Simulation summary

formula, space group, case, functional, remark, E_vac − EF [eV], expt.
MgAgBi, "P4/nmm, no. 129", "(001) face, 13.7 Å film", DFT-PBEsol, doubtful, 3.73, -
BaLaPd2Sb2, "P-3m1, no. 164", "(11-20) face, 6.8 Å film", WC, -, 3.49, -
SrCuAs, -, "(11-20) film, about 8 Å thick (on the ordered crystal's own axes), with Bi for the outermost As", DFT-HSE06, doubtful: this k-mesh is coarse for a metal, 3.24, -
Fe2PtPdNi2, "P4/mmm, no. 123", "(101) face, 10.2 Å film", DFT-HSE06, -, 4.44, -
Pd4P, "I41/a, no. 88", "(001) face, 11.1 Å film", r2SCAN+SOC, -, 4.45, -
SrNi2Ga2, -, "(001)-cut slab, about 9 Å thick (on the ordered crystal's own axes)", DFT-HSE06, -, 3.38, -
AgAl6, "R-3m, no. 166", "(11-20) face, 4.3 Å film", DFT-PBEsol, -, 4.28, -
Mg2Rh3In, Cmmm, "(100) surface, 11.0 Å film", DFT-HSE06, -, 4.34, -
Ta2IrAl3, "P63/mmc, no. 194", "(10-10) face, 8.9 Å film", DFT-r2SCAN, -, 4.02, -
AuAgCu2, Pmmm, "(110) surface, 6.6 Å film", r2SCAN+SOC, -, 4.79, -
Au4CuGa, "Cmmm, no. 65", "(010) face, 16.3 Å film", r2SCAN+D3(BJ)-ATM, -, 4.85, -
La3Cu2Zn7, "C2/m, no. 12", "(100) face, 4.4 Å film", r2SCAN+SOC, -, 3.16, -
ordered W0.5Mo0.5Ge, -, "(11-20)-cut slab, about 10 Å thick, with Si for the outermost Ge", DFT-r2SCAN, -, 4.22, -
Cu2HgGeS2Se2, "Fmm2, no. 42", "(110) face, 11.2 Å film", DFT-r2SCAN, -, 5.51, -
Au2In3, "P63/mmc, no. 194", "(0001) face, 13.2 Å film", mBEEF, -, 3.98, -
Cd4SnSe5, "I4/mmm, no. 139", "(110) face, 11.4 Å film", DFT-r2SCAN, -, 4.51, -
CaZn, "Pm-3m, no. 221", "(110) face, 20.4 Å film", r2SCAN+rVV10, -, 3.14, -
CaPd3Au2, "R-3m, no. 166", "(0001) face, 7.0 Å film", AM05, -, 3.38, -
SrAgIn, P-62m, "(10-10) surface, 20.2 Å film", DFT-r2SCAN, -, 2.57, -
Hf4ZrC2N3, "I4mm, no. 107", "(110) face, 9.1 Å film", HISS, -, 2.34, -
silver, -, "(311) face, 12.2 Å film", HISS, -, 4.09, "Ag (Fm-3m): work function 4.26 eV (flagged relatively uncertain, photoemission)"
Mo4Cr, "I4/m, no. 87", "(110) face, 4.9 Å film", r2SCAN+rVV10, -, 4.32, -
CaNiSiGe2, "I4mm, no. 107", "(100) face, 4.2 Å film", DFT-r2SCAN, -, 4.22, -
Mg3La, "P63/mmc, no. 194", "(0001) face, 7.9 Å film", sX-LDA, -, 3.34, -